Calculated properties

Ge [Fd-3m], in tension along [100], other stresses relaxed
functional: r2SCAN meta-GGA
distance between the Ge-Ge neighbours that the load stretches most (at 27.5% tensile strain): 2.639 Å
distance between the Ge-Ge neighbours that the load stretches most (at 30% tensile strain): 2.650 Å